First-principles data

r2SCAN+D3(BJ) predicts that tetragonal ZnHfN₂ (zinc hafnium nitride) (space group I4̄2d) (+2.4% biaxial strain in the (001) plane) has an energy difference ΔE with respect to the unstrained lattice of 6.814 meV/atom and an average in-plane stress (σ_xx + σ_yy)/2 (tensile > 0) of 3.318 GPa.
GGA-PBEsol gives monoclinic CsK₄H₅ (cesium potassium hydride) (space group C2/m) (-0.5% biaxial strain in the (001) plane) a mean atomic volume of 23.6 Å3/atom.
optPBE-vdW predicts that tetragonal intermetallic Sc₂RuSn (space group P4/mmm) has a density of electronic states g(E) within roughly 0.2 eV on either side of the Fermi level of 0.384 states/eV per atom and an average electron speed at the Fermi level of 4.688 10⁵ m/s.
DSH gives Ca3Al2As4 (space group C2/c) (+1.2% biaxial strain in the (010) plane) a calculated minimum direct band gap of 1.958 eV.